According to GLLB-SC, tetragonal zinc tin oxide ZnSnO2 (space group P4mm) (remark: doubtful) has a hole mass (harmonic mean over directions) of 1.903 m_e. According to PBEsol, tetragonal Ge5SiN8 (space group I-4) (remark: doubtful) has a hole mass (harmonic mean over directions) of 1.447 m_e. According to AM05, ScPb2SbO6 (space group Imm2) (-0.8% biaxial strain in the (100) plane) has a hole mass (harmonic mean over directions) of 0.696 m_e. According to LDA, monoclinic MoWSe2Te2 (space group Cm) (uniaxial [010] strain of +1.2%) has a hole mass (harmonic mean over directions) of 1.244 m_e. At the PBE level, rhombohedral scandium zinc aluminum oxide ScZnAlO4 (space group R3m) ((0001) biaxial strain, ε = +1.5%) (remark: doubtful) shows a hole mass (harmonic mean over directions) of 1.737 m_e. According to PBE, InGa2Al5N8 (space group P-42m) (-1.5% biaxial strain in the (001) plane) (remark: doubtful) has a hole mass (harmonic mean over directions) of 0.563 m_e. According to r²SCAN+rVV10, rhombohedral ScAsSe2Te (space group R3m) has a hole mass (harmonic mean over directions) of 0.408 m_e. According to PBE, rhombohedral sodium tantalum niobium oxide Na2TaNbO6 (space group R3) (uniaxial [0001] strain of +0.5%) (remark: doubtful) has a hole mass (harmonic mean over directions) of 3.285 m_e. According to TPSS, zinc-blende CdS (space group F-43m) (+3% biaxial strain in the (111) plane) has a hole mass (harmonic mean over directions) of 0.376 m_e, an energy relative to the unstrained cell of 13.23 meV/atom and a mean in-plane stress, positive in tension of 2.649 GPa. In experiments on unstrained CdS (P63mc), the hole mass is 0.8 m_e (300 K). At the GFN1-xTB (tight binding) level, orthorhombic SiC3 (space group Imm2) (uniaxial [100] strain of +3%) shows a hole mass (harmonic mean over directions) of 1.052 m_e, an energy relative to the unstrained cell of 11.42 meV/atom and a uniaxial stress, positive in tension of 14.29 GPa. At the PBEsol level, orthorhombic SnZrSi2O8 (space group Immm) shows a hole mass (harmonic mean over directions) of 1.521 m_e. At the rev-vdW-DF2 level, orthorhombic PbSnSeTe (space group Pmn21) (under 3 GPa) shows a hole mass (harmonic mean over directions) of 0.231 m_e. At the PBEsol level, monoclinic ZnMg2CdS3Se (space group Cm) ((001) biaxial strain, ε = -2.4%) shows a hole mass (harmonic mean over directions) of 0.458 m_e, an energy relative to the unstrained cell of 5.197 meV/atom and a mean in-plane stress, positive in tension of -1.472 GPa. At the LDA level, hexagonal sodium thallium oxide NaTlO (space group P63mc) ((0001) biaxial strain, ε = +0.5%) shows a hole mass (harmonic mean over directions) of 1.544 m_e. According to PBE, In2Al8P5Sb5 (space group Cm) (+4.5% uniaxial strain along [010]) has a hole mass (harmonic mean over directions) of 0.363 m_e, an energy relative to the unstrained cell of 13.35 meV/atom and a uniaxial stress, positive in tension of 3.560 GPa. At the rVV10 level, orthorhombic tin zirconium titanium oxide Sn2ZrTiO6 (space group Pmm2) (remark: doubtful) shows a hole mass (harmonic mean over directions) of 0.543 m_e.